Relaxed structures from a DFT study of one N2 molecule in amorphous Y2O3

They can include metastable forms, forms that only their symmetry keeps from distorting, and reference structures, such as a clean host or a free molecule. Many lattices were held, and may come from another functional. Learned potentials proposed many of the starting structures, and made any amorphous part.

A cell of the film with one added N2 (2 N, 63 O and 42 Y atoms), relaxed in r2SCAN+rVV10:
107
Lattice="11.4605 0.2655 0.0945 0.2655 11.884 0.126 0.0944 0.126 11.3829" pbc="T T T"
O 10.167 7.861 0.333
O 10.352 11.2 0.366
Y 3.516 7.081 0.637
O 1.438 7.492 0.612
O 7.265 8.773 0.55
O 9.876 2.332 0.691
O 10.502 4.961 0.669
O 1.347 1.944 0.803
O 7.208 3.142 0.866
O 7.677 5.788 1.124
Y 2.829 0.414 1.204
Y 0.264 9.403 1.233
Y 6.093 1.327 1.321
Y 3.005 3.697 1.362
O 4.626 5.274 1.367
Y 0.26 6.024 1.815
O 7.171 11.133 1.791
Y 11.022 1.002 1.978
Y 9.023 3.942 2.016
Y 8.621 7.67 1.988
Y 5.534 9.501 1.966
O 1.511 10.932 1.999
O 4.112 1.987 2.204
O 3.735 8.262 2.564
O 1.421 4.381 2.744
Y 6.133 5.422 2.932
O 4.313 11.216 2.889
O 11.332 8.332 2.968
O 9.812 6.011 3.092
O 6.712 1.35 3.432
O 6.312 7.579 3.383
O 10.22 11.385 3.461
O 8.567 9.066 3.642
O 1.052 0.898 3.689
O 10.141 2.614 3.699
Y 8.015 11.277 3.849
O 7.764 4.393 3.92
N 1.723 6.586 3.863
Y 2.407 10.71 4.079
Y 4.551 1.249 4.279
Y 0.941 3.036 4.368
O 4.58 5.386 4.443
Y 4.179 7.504 4.485
Y 10.542 9.286 4.683
N 1.694 6.499 4.98
Y 10.65 0.729 5.099
Y 7.678 2.518 5.072
Y 9.47 5.349 5.127
O 2.911 2.625 5.212
Y 7.311 8.35 5.325
O 6.46 10.467 5.255
O 0.551 10.478 5.401
O 3.008 9.08 5.604
O 8.532 0.597 5.702
O 3.613 11.788 5.659
O 5.701 2.451 5.757
O 11.414 4.782 5.979
Y 4.327 4.061 6.195
O 5.397 8.03 6.249
O 8.9 9.674 6.303
O 0.339 1.704 6.38
O 11.301 8.033 6.394
O 8.45 6.736 6.491
O 8.831 3.729 6.581
Y 4.835 10.252 6.686
Y 2.375 1.229 6.984
Y 1.351 9.374 7.095
O 2.929 5.415 7.307
Y 0.845 5.962 7.33
O 5.559 5.287 7.531
Y 7.975 11.325 7.591
Y 10.745 3.36 7.779
Y 4.269 7.045 7.939
Y 9.518 8.333 7.878
Y 7.571 4.916 7.984
O 5.859 11.805 8.012
O 3.633 2.597 8.123
O 2.209 11.18 8.216
O 2.048 7.692 8.425
O 0.931 4.126 8.73
O 4.751 9.124 8.656
O 11.09 9.717 8.7
O 10.723 6.836 9.006
O 7.938 9.52 9.121
O 9.225 12.109 9.214
O 6.829 3.273 9.319
Y 5.257 1.614 9.35
Y 3.092 4.378 9.365
O 11.073 1.962 9.474
O 9.422 4.22 9.479
O 7.418 6.404 9.647
Y 11.419 11.677 9.709
Y 3.482 10.359 9.935
Y 0.592 7.951 10.025
O 4.564 6.39 10.078
Y 6.35 8.304 10.078
Y 8.635 2.229 10.281
Y 9.368 6.141 10.623
O 6.935 0.813 10.731
O 1.439 9.991 10.658
O 4.006 0.251 10.758
Y 0.232 3.318 10.812
O 4.435 3.29 10.835
Y 6.133 4.759 10.995
Y 8.352 10.827 11.126
O 1.979 4.9 11.225
O 4.649 9.074 11.426

A cell of the film with one added N2 (2 N, 63 O and 42 Y atoms), relaxed in r2SCAN+rVV10:
107
Lattice="11.4605 0.2655 0.0945 0.2655 11.884 0.126 0.0944 0.126 11.3829" pbc="T T T"
O 10.273 11.305 0.33
O 10.107 8.137 0.474
O 7.129 8.743 0.484
O 10.006 2.448 0.558
Y 3.422 6.9 0.724
O 1.362 7.474 0.657
O 1.466 2.043 0.814
O 7.336 3.069 0.849
O 10.717 5.14 0.772
Y 2.819 0.347 1.113
O 7.904 5.695 1.16
Y 6.113 1.317 1.272
O 4.814 5.191 1.366
Y 11.667 9.705 1.418
Y 3.148 3.687 1.507
O 7.129 11.103 1.738
Y 10.721 0.848 1.791
Y 8.449 7.739 1.966
Y 5.468 9.397 2.013
Y 9.325 3.872 2.077
O 1.39 11.137 2.105
O 4.113 1.837 2.215
Y 0.311 6.173 2.226
O 3.679 8.227 2.778
O 4.173 11.052 2.8
Y 6.332 5.321 2.917
O 2.296 5.388 3.056
N 1.548 2.157 3.202
O 6.43 7.46 3.19
O 0.747 8.411 3.171
O 6.64 1.301 3.398
O 9.683 1.967 3.443
O 10.274 11.111 3.352
O 11.129 4.578 3.545
N 0.979 1.283 3.621
O 9.941 7.005 3.555
O 8.451 9.155 3.574
Y 2.422 9.953 3.845
Y 8.022 11.256 3.791
O 8.069 4.406 3.874
Y 4.584 1.004 4.274
O 4.966 5.09 4.522
Y 3.737 6.906 4.508
Y 10.5 9.049 4.59
Y 1.47 4.157 4.729
Y 7.763 2.472 4.97
Y 10.567 0.595 5.065
Y 9.624 5.422 5.113
O 6.317 10.405 5.076
O 2.962 2.565 5.21
Y 7.212 8.247 5.205
O 0.557 10.399 5.31
O 3.459 11.589 5.565
O 8.509 0.509 5.682
O 2.922 8.75 5.718
O 5.79 2.262 5.778
O 5.289 7.799 6.089
Y 4.457 3.837 6.25
O 0.283 1.594 6.341
O 11.389 4.878 6.29
O 2.717 5.628 6.258
O 8.803 9.59 6.267
O 11.25 7.946 6.447
O 8.329 6.682 6.545
O 8.837 3.7 6.577
Y 4.758 10.097 6.556
Y 2.327 1.107 6.922
Y 1.25 9.35 7.046
Y 0.834 6.035 7.509
Y 7.936 11.262 7.567
Y 10.777 3.33 7.779
Y 4.121 7.039 7.792
O 5.227 5.104 7.854
Y 9.43 8.284 7.867
O 5.786 11.681 7.923
Y 7.518 4.885 7.961
O 3.625 2.523 8.112
O 2.115 11.112 8.231
O 2.039 7.647 8.527
O 4.718 9.009 8.572
O 11.04 9.717 8.708
O 1.147 4.195 8.774
O 10.691 6.9 9.124
O 7.87 9.471 9.117
O 9.243 12.136 9.118
Y 5.268 1.47 9.289
O 6.862 3.209 9.284
O 11.2 1.998 9.487
O 9.449 4.249 9.462
Y 3.36 4.333 9.493
Y 11.423 11.703 9.649
O 7.417 6.311 9.696
Y 3.427 10.229 9.903
O 4.515 6.375 10.107
Y 0.522 8.026 10.118
Y 6.223 8.184 10.065
Y 8.664 2.211 10.245
O 6.942 0.756 10.666
Y 9.403 6.107 10.704
Y 0.385 3.416 10.826
O 1.386 10.069 10.771
O 4.229 12.026 10.768
O 4.556 3.165 10.928
Y 6.269 4.679 11.029
Y 8.299 10.742 11.084
O 2.248 4.875 11.328
O 4.505 8.946 11.467

A cell of the film with one added N2 (2 N, 63 O and 42 Y atoms), relaxed in r2SCAN+rVV10:
107
Lattice="11.4605 0.2655 0.0945 0.2655 11.884 0.126 0.0944 0.126 11.3829" pbc="T T T"
O 10.271 11.217 0.337
O 10.138 7.991 0.388
O 7.17 8.724 0.485
Y 3.456 6.89 0.558
O 1.397 7.489 0.565
O 9.953 2.424 0.706
O 10.594 5.087 0.712
O 7.295 3.051 0.806
O 1.361 2.078 1.003
Y 2.84 0.4 1.138
O 7.725 5.729 1.055
Y 0.252 9.426 1.203
Y 6.104 1.266 1.266
O 4.71 5.143 1.289
Y 3.027 3.687 1.516
O 7.112 11.049 1.78
O 1.435 11.046 1.912
Y 11.015 1.063 2.039
Y 9.037 4.002 1.989
Y 0.3 6.167 1.994
Y 8.505 7.697 1.961
Y 5.414 9.353 1.959
O 4.132 1.9 2.184
O 3.861 7.801 2.55
O 4.165 11.068 2.791
O 1.577 4.65 2.938
Y 6.108 5.532 2.898
O 0.395 8.235 3.038
O 9.834 6.194 3.153
O 6.551 7.618 3.198
O 6.736 1.315 3.377
O 10.223 11.429 3.483
O 8.683 9.068 3.622
O 10.133 2.715 3.724
O 0.957 0.91 3.773
Y 8.017 11.231 3.818
O 7.766 4.447 3.863
Y 2.254 10.717 4.035
Y 4.599 1.181 4.229
O 4.624 5.258 4.345
Y 0.899 3.104 4.381
Y 3.569 7.167 4.587
Y 10.577 9.253 4.681
Y 7.672 2.539 4.993
O 2.878 2.568 5.138
Y 9.411 5.391 5.136
Y 10.598 0.759 5.17
Y 7.18 8.324 5.224
O 6.394 10.433 5.199
O 2.838 9.074 5.506
O 0.453 10.52 5.511
O 3.593 11.753 5.504
O 8.461 0.6 5.678
O 5.686 2.484 5.657
O 11.355 4.782 5.976
O 5.178 7.895 6.026
Y 4.238 4.03 6.087
O 8.833 9.622 6.258
O 2.844 5.885 6.416
O 11.273 7.956 6.367
O 0.335 1.708 6.477
O 8.288 6.714 6.487
O 8.779 3.74 6.58
Y 4.687 10.175 6.6
Y 2.414 1.162 6.867
Y 1.321 9.337 7.093
Y 0.845 5.973 7.256
Y 7.907 11.261 7.519
O 5.26 5.088 7.721
Y 10.715 3.433 7.806
Y 4.185 7.014 7.845
Y 9.45 8.297 7.832
O 5.802 11.749 7.922
O 3.681 2.584 7.995
Y 7.427 4.857 7.956
O 2.591 10.971 7.967
O 2.041 7.6 8.454
O 4.793 9.013 8.574
O 1.043 4.186 8.683
O 11.053 9.711 8.661
O 10.683 6.841 8.992
O 7.898 9.439 9.093
O 9.15 12.043 9.162
Y 5.307 1.51 9.289
O 6.853 3.188 9.275
O 10.864 2.016 9.503
Y 3.273 4.299 9.453
O 9.39 4.269 9.501
O 7.38 6.321 9.618
N 1.639 1.013 9.701
Y 11.258 11.669 9.723
N 2.208 1.977 9.818
Y 3.502 10.248 9.898
O 4.529 6.282 10.031
Y 0.539 7.945 10.012
Y 6.292 8.2 10.04
Y 8.652 2.214 10.298
Y 9.353 6.163 10.621
O 1.395 10.008 10.581
O 6.94 0.761 10.693
O 4.513 3.149 10.841
Y 0.264 3.411 10.879
O 4.361 11.989 10.878
Y 6.208 4.673 11.009
Y 8.28 10.748 11.094
O 2.135 4.864 11.272
O 4.55 8.924 11.389

A cell of the film with one added N2 (2 N, 63 O and 42 Y atoms), relaxed in r2SCAN+rVV10:
107
Lattice="11.4605 0.2655 0.0945 0.2655 11.884 0.126 0.0944 0.126 11.3829" pbc="T T T"
O 10.24 7.849 0.457
O 10.34 11.153 0.535
O 9.973 2.328 0.621
O 1.491 7.484 0.648
O 7.276 8.774 0.581
O 10.637 4.974 0.723
Y 3.563 7.04 0.71
O 7.299 3.087 0.844
O 1.394 2.025 0.872
O 7.759 5.739 1.067
Y 2.856 0.433 1.202
Y 0.33 9.357 1.322
Y 6.103 1.317 1.36
Y 3.056 3.721 1.41
O 4.724 5.224 1.366
O 7.166 11.125 1.844
Y 11.068 1.016 1.969
Y 9.104 3.948 2.003
Y 0.314 6.104 1.963
Y 8.57 7.67 2.019
O 1.53 10.973 1.976
Y 5.527 9.437 2.089
O 4.137 1.989 2.226
O 3.839 8.048 2.686
O 1.668 4.654 2.885
O 4.304 11.194 2.863
Y 6.19 5.477 2.951
O 9.851 6.102 3.143
O 0.307 8.113 3.092
O 6.572 7.574 3.268
O 6.72 1.358 3.465
O 10.251 11.421 3.47
O 10.224 2.664 3.617
O 1.092 0.945 3.667
O 8.688 9.082 3.674
O 7.84 4.394 3.889
Y 8.039 11.275 3.89
Y 2.405 10.713 4.081
Y 4.569 1.267 4.302
Y 0.984 3.134 4.347
O 4.746 5.315 4.457
Y 3.722 7.239 4.685
Y 10.604 9.287 4.723
Y 10.679 0.814 5.007
Y 7.665 2.557 5.081
O 2.916 2.626 5.221
Y 9.436 5.412 5.161
O 6.402 10.436 5.204
Y 7.231 8.352 5.29
O 0.578 10.518 5.384
O 8.511 0.631 5.647
O 2.936 9.114 5.647
O 3.608 11.827 5.619
O 5.701 2.549 5.773
O 11.392 4.884 5.952
O 0.375 1.932 6.231
Y 4.237 4.086 6.163
O 5.271 7.939 6.155
O 8.851 9.653 6.348
O 2.911 5.972 6.456
O 8.336 6.736 6.535
O 11.306 8.083 6.463
O 8.818 3.773 6.627
Y 4.755 10.265 6.702
Y 2.331 1.22 6.994
Y 0.892 6.05 7.237
Y 1.351 9.431 7.151
N 10.427 11.758 7.518
Y 7.995 11.313 7.639
N 11.505 12.093 7.587
Y 10.824 3.47 7.785
O 5.223 5.12 7.862
Y 4.227 7.116 7.938
Y 9.498 8.327 7.932
Y 7.424 4.906 7.965
O 5.915 11.824 7.975
O 3.596 2.6 8.121
O 2.685 11.014 8.068
O 2.095 7.674 8.479
O 1.119 4.263 8.616
O 4.891 9.088 8.673
O 11.103 9.689 8.871
O 10.741 6.831 9.027
O 7.965 9.533 9.181
Y 5.244 1.579 9.337
O 6.857 3.275 9.328
O 11.416 1.935 9.379
Y 3.293 4.407 9.419
O 9.204 12.144 9.443
O 9.547 4.167 9.547
O 7.48 6.361 9.623
Y 3.556 10.3 9.976
Y 11.388 11.679 9.999
O 4.627 6.443 10.148
Y 0.619 7.909 10.077
Y 6.376 8.255 10.134
Y 8.573 2.27 10.356
O 3.974 0.26 10.721
Y 9.441 6.109 10.658
O 1.488 10.007 10.698
O 6.865 0.805 10.763
Y 0.339 3.346 10.781
O 4.492 3.276 10.85
Y 6.207 4.767 11.037
O 2.098 4.87 11.201
Y 8.316 10.826 11.216
O 4.675 9.048 11.511

A cell of the film with one added N2 (2 N, 63 O and 42 Y atoms), relaxed in r2SCAN+rVV10:
107
Lattice="11.5932 -0.1569 -0.0326 -0.1569 11.7112 -0.0933 -0.0327 -0.0933 11.6303" pbc="T T T"
Y 3.539 4.769 0.19
O 8.393 5.679 0.317
O 4.174 0.898 0.381
O 6.295 10.695 0.558
Y 10.035 7.11 0.688
O 3.042 9.294 0.653
O 0.849 0.305 0.751
O 5.566 7.8 0.798
O 8.766 8.908 0.963
Y 10.564 1.748 1.078
O 0.209 8.771 1.178
Y 7.324 3.959 1.402
Y 2.442 1.917 1.514
O 2.503 6.457 1.507
O 6.718 1.742 1.837
Y 1.694 10.481 1.948
O 9.285 3.192 2.129
O 3.581 3.651 2.055
O 10.868 5.832 2.091
Y 3.933 7.988 2.209
Y 7.031 8.595 2.331
Y 5.306 0.023 2.377
Y 10.008 10.1 2.556
O 0.492 2.625 2.694
O 9.758 0.56 2.897
Y 0.788 7.265 2.893
O 3.212 0.3 3.04
O 5.264 9.537 3.338
Y 10.749 4.213 3.478
O 0.301 10.963 3.537
Y 7.981 1.914 3.701
O 7.069 3.958 3.673
Y 3.11 4.841 3.727
O 7.391 6.973 3.659
O 2.268 8.841 3.67
O 10.766 8.301 3.841
O 8.28 9.688 3.757
O 4.349 6.644 3.898
O 6.143 0.525 4.305
O 1.171 5.584 4.327
Y 11.431 1.073 4.371
Y 6.131 5.545 4.872
O 9.889 2.693 5.055
Y 9.044 7.505 5.054
Y 6.699 10.379 5.149
O 10.251 5.582 5.197
Y 0.48 9.581 5.344
Y 3.55 0.245 5.357
O 4.288 4.208 5.355
Y 3.861 8.337 5.408
O 1.75 1.738 5.605
O 10.803 11.183 5.947
N 6.939 2.538 5.955
O 4.745 10.237 6.245
O 7.753 5.881 6.381
Y 0.553 6.259 6.386
O 1.961 10.776 6.445
O 7.925 8.872 6.501
Y 9.243 4.275 6.629
O 2.091 7.97 6.646
O 5.051 7.066 6.675
O 10.79 8.081 6.7
O 7.681 -0.048 6.81
N 6.365 2.956 6.819
Y 3.114 3.223 6.925
O 4.176 1.273 7.128
Y 9.24 10.524 7.343
Y 0.848 0.712 7.476
O 1.938 5.072 7.49
Y 6.926 7.406 7.842
Y 5.804 0.078 8.066
O 10.777 5.136 8.084
Y 3.693 6.176 8.407
Y 2.489 9.664 8.361
O 1.669 2.421 8.48
O 8.394 3.444 8.528
O 10.613 0.304 8.669
O 4.058 3.951 8.792
Y 10.507 7.554 8.845
O 5.815 5.952 9.102
O 1.55 11.515 9.2
O 4.18 10.848 9.297
Y 6.14 3.763 9.397
O 8.528 6.672 9.386
O 9.634 9.494 9.37
Y 0.988 4.154 9.52
Y 9.121 1.563 9.63
O 5.413 1.737 9.555
O 3.431 8.087 9.631
O 0.712 8.934 9.611
O 7.493 0.013 9.664
O 6.569 8.667 9.846
Y 3.251 1.369 9.857
Y 9.417 4.698 10.115
O 2.346 5.715 10.272
Y 11.382 10.782 10.312
O 10.707 2.953 10.576
O 11.15 6.293 10.633
Y 8.06 10.052 10.803
Y 6.706 6.645 10.927
Y 4.733 9.445 10.86
O 7.731 2.795 11.022
Y 1.668 7.616 11.11
O 2.278 2.952 11.197
O 9.685 0.067 11.394
Y 6.344 1.035 11.381
O 5.677 4.639 11.525

A cell of the film with one added N2 (2 N, 63 O and 42 Y atoms), relaxed in r2SCAN+rVV10:
107
Lattice="11.5932 -0.1569 -0.0326 -0.1569 11.7112 -0.0933 -0.0327 -0.0933 11.6303" pbc="T T T"
Y 3.515 4.791 0.219
O 4.169 0.827 0.314
O 8.408 5.592 0.354
O 6.305 10.761 0.429
O 0.939 0.256 0.574
O 3.048 9.327 0.638
Y 10.069 7.06 0.714
O 5.589 7.781 0.809
O 8.667 8.779 1.014
Y 10.509 1.756 1.092
Y 7.207 3.799 1.152
O 0.207 8.72 1.205
Y 2.471 1.89 1.494
O 2.574 6.474 1.585
O 6.574 1.793 1.816
Y 1.63 10.496 1.892
O 9.053 3.087 2.139
O 3.549 3.678 2.078
O 10.913 5.791 2.165
Y 3.955 8.134 2.213
Y 5.338 -0.053 2.312
O 0.527 2.241 2.495
Y 7.066 8.123 2.481
Y 9.889 10.018 2.601
O 9.607 0.463 2.94
O 3.244 0.246 2.967
Y 0.808 7.278 2.954
O 5.44 9.508 3.211
Y 9.565 4.714 3.472
O 0.201 10.942 3.465
Y 3.349 5.09 3.649
O 7.971 6.442 3.572
O 4.871 6.708 3.715
O 2.341 9.003 3.654
Y 7.958 1.786 3.83
O 10.778 8.285 3.86
O 8.25 9.335 3.85
O 6.188 0.436 4.227
N 0.367 4.015 4.17
Y 11.383 1.105 4.303
O 7.644 3.853 4.614
N 1.329 3.906 4.741
O 1.942 6.473 4.651
O 9.903 2.565 5.128
Y 6.268 5.504 5.109
Y 6.656 10.289 5.093
O 4.44 4.252 5.225
Y 9.172 7.572 5.246
Y 3.52 0.076 5.259
O 10.407 5.608 5.287
Y 0.43 9.662 5.283
Y 3.732 8.137 5.447
O 1.749 1.536 5.543
O 10.755 11.158 5.94
O 4.712 10.09 6.149
O 7.917 6.029 6.526
Y 0.675 6.279 6.482
O 1.956 10.644 6.464
Y 9.205 4.173 6.576
O 5.168 6.995 6.61
O 7.97 8.947 6.59
O 7.625 0.025 6.653
Y 3.194 3.172 6.742
O 10.943 8.061 6.721
O 4.294 1.25 6.854
O 2.352 7.777 7.072
Y 0.87 0.675 7.427
Y 9.148 10.683 7.381
O 1.95 4.947 7.511
Y 5.797 0.13 7.95
Y 6.949 7.484 7.911
O 10.791 5.086 8.155
O 1.826 2.356 8.418
O 4.301 4.039 8.35
Y 3.695 6.195 8.364
Y 2.515 9.61 8.404
O 8.34 3.445 8.483
O 10.631 0.396 8.648
Y 10.538 7.612 8.87
O 5.85 6.01 9.133
O 1.54 11.471 9.143
O 4.223 10.845 9.246
Y 6.152 3.792 9.3
O 9.642 9.541 9.348
O 7.541 -0.003 9.547
O 5.34 1.757 9.469
Y 1.042 4.072 9.458
O 8.571 6.746 9.48
Y 9.129 1.582 9.64
O 3.466 8.06 9.723
O 0.723 8.927 9.675
Y 3.211 1.24 9.894
O 6.593 8.677 9.872
Y 9.488 4.748 10.021
O 2.367 5.664 10.239
Y 11.385 10.801 10.278
O 10.68 2.958 10.609
O 11.176 6.316 10.65
Y 4.753 9.446 10.849
Y 8.071 10.045 10.83
Y 6.747 6.658 10.944
O 7.663 2.732 10.963
O 2.351 2.949 11.146
Y 1.694 7.595 11.122
Y 6.267 0.983 11.272
O 9.672 0.062 11.395
O 5.628 4.612 11.444

A cell of the film with one added N2 (2 N, 63 O and 42 Y atoms), relaxed in r2SCAN+rVV10:
107
Lattice="11.5932 -0.1569 -0.0326 -0.1569 11.7112 -0.0933 -0.0327 -0.0933 11.6303" pbc="T T T"
Y 3.468 4.806 0.193
O 8.351 5.64 0.236
O 4.098 0.926 0.367
O 6.214 10.76 0.511
Y 9.977 7.066 0.624
O 2.972 9.331 0.618
O 0.783 0.34 0.733
O 5.507 7.807 0.794
O 8.654 8.836 0.981
Y 10.484 1.742 1.081
Y 7.337 3.915 1.216
O 0.11 8.792 1.173
Y 2.375 1.941 1.505
O 2.455 6.506 1.507
O 6.631 1.87 1.838
Y 1.618 10.501 1.914
O 10.828 5.807 2.047
O 3.369 3.745 2.076
O 9.169 3.209 2.221
Y 3.868 8.054 2.189
Y 5.317 -0.028 2.372
Y 6.987 8.36 2.414
Y 9.936 10.009 2.577
O 0.418 2.587 2.657
O 9.719 0.495 2.874
Y 0.712 7.282 2.861
O 3.186 0.253 3.011
O 5.272 9.507 3.328
Y 10.754 4.208 3.483
O 0.247 10.895 3.527
N 5.173 3.093 3.73
O 7.411 6.695 3.666
O 2.225 8.835 3.668
Y 8.066 1.884 3.792
Y 3.08 5.01 3.753
O 8.249 9.462 3.798
O 4.417 6.722 3.856
O 10.734 8.255 3.868
O 6.443 0.4 4.137
Y 11.43 1.028 4.336
N 4.704 2.229 4.262
O 1.106 5.609 4.312
O 7.353 3.7 4.926
O 9.989 2.583 5.023
Y 6.089 5.578 5.132
Y 9.009 7.468 5.104
Y 6.696 10.332 5.144
O 10.166 5.502 5.187
Y 3.439 0.241 5.356
Y 3.822 8.371 5.393
Y 0.431 9.547 5.355
O 1.7 1.726 5.597
O 4.082 4.586 5.591
O 10.754 11.154 5.948
O 4.699 10.299 6.177
Y 8.932 4.139 6.413
Y 0.424 6.202 6.41
O 7.757 6.053 6.503
O 7.929 8.928 6.536
O 1.887 10.769 6.459
O 5.084 7.174 6.662
O 2.096 7.927 6.672
O 10.779 8.023 6.687
O 7.623 0.003 6.782
Y 3.021 3.24 6.932
O 4.165 1.334 7.051
Y 9.17 10.596 7.359
Y 0.773 0.73 7.472
O 1.808 5.061 7.556
Y 6.901 7.527 7.903
Y 5.754 0.149 8.017
O 10.674 5.176 8.111
Y 3.628 6.199 8.323
O 8.221 3.432 8.448
Y 2.429 9.671 8.358
O 1.613 2.426 8.493
O 10.554 0.357 8.669
O 4.025 3.994 8.724
Y 10.468 7.599 8.836
O 5.771 5.995 9.088
O 1.483 11.529 9.189
O 4.127 10.877 9.257
Y 6.059 3.799 9.369
O 9.581 9.546 9.373
O 5.326 1.769 9.541
Y 0.919 4.189 9.524
O 8.493 6.796 9.462
Y 9.037 1.59 9.607
O 3.386 8.1 9.607
O 0.66 8.966 9.61
O 7.425 0.032 9.657
Y 3.171 1.368 9.869
Y 9.365 4.751 9.913
O 6.509 8.712 9.875
O 2.321 5.733 10.257
Y 11.315 10.811 10.303
O 10.591 2.994 10.563
O 11.149 6.317 10.597
Y 4.669 9.476 10.83
Y 8.002 10.074 10.834
Y 6.651 6.672 10.921
O 7.654 2.789 10.992
Y 1.62 7.626 11.082
O 2.224 2.976 11.192
O 9.617 0.092 11.383
Y 6.234 1.052 11.363
O 5.614 4.639 11.513

A cell of the film (63 O and 42 Y atoms), relaxed in r2SCAN+rVV10:
105
Lattice="11.5932 -0.1569 -0.0326 -0.1569 11.7112 -0.0933 -0.0327 -0.0933 11.6303" pbc="T T T"
Y 3.539 4.776 0.211
O 8.4 5.664 0.308
O 4.174 0.893 0.387
O 6.3 10.705 0.562
O 0.851 0.305 0.745
Y 10.04 7.094 0.675
O 3.042 9.295 0.651
O 5.564 7.807 0.804
O 8.763 8.892 0.96
Y 10.555 1.741 1.074
O 0.208 8.763 1.176
Y 7.337 3.956 1.423
Y 2.439 1.918 1.522
O 2.504 6.46 1.508
O 6.718 1.758 1.839
Y 1.695 10.48 1.946
O 9.287 3.187 2.127
O 3.576 3.651 2.073
O 10.871 5.822 2.086
Y 3.932 7.993 2.213
Y 7.032 8.585 2.338
Y 5.314 0.027 2.382
Y 10.009 10.084 2.557
O 0.484 2.616 2.692
O 9.756 0.545 2.888
Y 0.785 7.26 2.893
O 3.216 0.298 3.042
O 5.269 9.541 3.343
Y 10.739 4.207 3.477
O 0.299 10.955 3.534
O 7.395 6.951 3.65
Y 7.975 1.897 3.724
Y 3.112 4.847 3.743
O 2.267 8.84 3.667
O 7.117 3.925 3.756
O 10.77 8.293 3.846
O 8.287 9.668 3.766
O 4.352 6.647 3.901
O 6.182 0.535 4.299
O 1.164 5.578 4.331
Y 11.425 1.063 4.367
Y 6.134 5.527 4.889
O 9.862 2.668 5.055
Y 9.037 7.504 5.055
O 10.235 5.571 5.191
Y 6.705 10.386 5.151
Y 0.486 9.575 5.346
Y 3.554 0.255 5.359
O 4.304 4.212 5.359
Y 3.864 8.344 5.408
O 1.745 1.738 5.603
O 10.809 11.178 5.947
O 4.749 10.251 6.237
O 7.742 5.895 6.393
Y 0.536 6.248 6.386
O 1.966 10.782 6.444
O 7.924 8.882 6.507
Y 9.202 4.259 6.606
O 2.087 7.971 6.638
O 5.047 7.08 6.686
O 10.789 8.068 6.697
O 7.692 -0.021 6.803
Y 3.127 3.226 6.918
O 4.204 1.297 7.108
Y 9.24 10.534 7.339
Y 0.851 0.72 7.474
O 1.925 5.073 7.501
Y 6.92 7.42 7.853
Y 5.815 0.117 8.05
O 10.741 5.109 8.073
Y 3.695 6.182 8.401
Y 2.493 9.667 8.358
O 1.692 2.419 8.49
O 8.301 3.43 8.478
O 10.612 0.312 8.665
O 4.106 3.974 8.727
Y 10.504 7.558 8.842
O 5.815 5.972 9.125
O 1.548 11.511 9.195
O 4.186 10.861 9.286
Y 6.144 3.78 9.418
O 8.528 6.683 9.393
O 9.634 9.499 9.366
Y 0.985 4.153 9.521
Y 9.104 1.563 9.61
O 5.405 1.754 9.567
O 3.431 8.095 9.632
O 0.711 8.932 9.609
O 7.486 0.017 9.667
Y 3.25 1.351 9.872
O 6.569 8.674 9.857
Y 9.401 4.693 10.082
O 2.36 5.708 10.273
Y 11.379 10.784 10.306
O 10.697 2.956 10.544
O 11.154 6.276 10.616
Y 8.061 10.056 10.807
Y 6.711 6.655 10.941
Y 4.733 9.458 10.857
O 7.745 2.8 11.024
Y 1.674 7.614 11.104
O 2.289 2.956 11.203
O 9.683 0.07 11.382
Y 6.344 1.044 11.384
O 5.679 4.635 11.542

A cell of the film with one added N2 (2 N, 63 O and 42 Y atoms), relaxed in r2SCAN+rVV10:
107
Lattice="11.6058 -0.071 -0.1153 -0.0698 11.7476 0.0188 -0.1129 0.0181 11.4918" pbc="T T T"
O 4.039 0.743 0.1
O 0.986 6.545 0.082
O 4.991 6.928 0.064
O 1.271 11.37 0.055
O 7.68 8.839 0.171
O 4.162 9.53 0.159
O 1.541 2.528 0.262
O 7.56 2.781 0.311
O 10.073 11.468 0.349
Y 0.073 4.345 0.434
Y 9.098 7.132 0.369
O 7.12 11.658 0.547
Y 2.84 7.764 0.578
Y 11.471 9.858 0.894
Y 8.942 1.3 1.279
Y 3.499 4.335 1.605
O 10.109 5.259 1.578
Y 5.122 11.005 1.552
Y 2.122 0.87 1.683
Y 7.799 4.454 1.824
O 1.449 8.696 1.951
Y 5.754 7.116 2.106
O 10.142 8.391 2.062
O 5.621 4.687 2.243
O 3.524 6.585 2.241
O 7.852 6.781 2.242
O 1.316 4.784 2.325
Y 8.293 9.666 2.411
O 6.068 9.244 2.532
Y 0.123 6.761 2.64
O 3.304 2.512 2.848
O 8.415 2.623 2.934
O 0.47 11.25 2.882
O 3.319 11.269 2.885
O 9.019 11.645 3.201
O 11.305 2.43 3.271
O 5.977 0.04 3.533
Y 1.849 9.802 3.859
Y 1.599 3.373 4.071
Y 11.011 0.552 4.288
Y 9.821 3.744 4.284
O 7.808 4.699 4.273
O 1.288 7.534 4.34
Y 8.338 6.808 4.425
Y 3.398 6.932 4.38
Y 4.113 0.94 4.473
Y 7.623 1.134 4.465
Y 5.63 4.388 4.512
O 5.714 6.712 4.453
O 10.48 6.087 4.569
O 3.764 9.057 4.635
O 8.065 9.061 4.555
O 3.263 4.733 4.731
Y 5.831 9.82 4.676
O 1.937 1.315 4.998
O 5.781 2.295 5.338
O 9.426 1.968 5.441
Y 0.066 7.51 6.132
O 0.807 3.745 6.213
O 1.314 9.583 6.199
O 4.43 11.29 6.161
O 7.633 11.458 6.358
O 11.266 0.312 6.524
O 8.016 7.001 6.568
O 5.142 4.728 6.719
O 3.492 7.071 6.652
O 5.884 9.016 6.681
Y 2.762 4.957 6.862
Y 5.868 6.805 6.906
Y 8.297 9.096 6.895
Y 3.447 9.284 6.897
Y 1.442 1.697 7.097
O 10.458 8.645 7.42
Y 9.216 0.993 7.499
Y 5.385 2.748 7.544
O 0.707 6.217 7.742
O 3.209 3.026 7.808
Y 5.93 11.139 7.902
Y 11.165 4.238 7.999
Y 0.188 10.423 8.014
O 9.385 3.054 8.155
O 1.703 0.34 8.852
O 4.734 1.073 8.95
O 7.34 9.585 8.855
O 4.397 9.817 8.873
O 5.84 6.824 9.025
O 10.202 11.47 9.038
O 0.724 2.829 9.087
N 3.09 5.997 9.07
O 7.549 0.622 9.176
O 6.465 3.441 9.296
O 1.455 9.123 9.447
Y -0.008 7.405 9.688
N 2.953 6.801 9.828
O 10.448 5.271 9.891
Y 2.882 2.361 9.996
Y 8.617 3.75 10.083
Y 5.764 8.593 10.243
Y 2.91 10.802 10.182
Y 11.472 1.046 10.392
Y 5.656 5.219 10.397
Y 8.559 10.552 10.377
Y 6.115 1.497 10.647
O 10.266 8.656 10.695
O 3.949 3.935 11.015
O 7.664 5.473 11.206
O 10.137 2.59 11.306
